PdTe₂ (P3̄m1) (under an applied pressure of 2 GPa) was studied in PBEsol, where its average DOS within approximately ±0.2 eV of the Fermi level equals 0.476 states/eV per atom, its mean Fermi speed equals 6.958 10⁵ m/s, its Hill shear modulus equals 35.60 GPa, its Hill Young's modulus EH equals 93.47 GPa, its c11 equals 143.7 GPa and its c12 equals 62.94 GPa.
Within PET-OMAD-S (machine-learned potential), BAlSb₂ (R3m) is found to have a volume per atom of 23.1 Å^3/atom.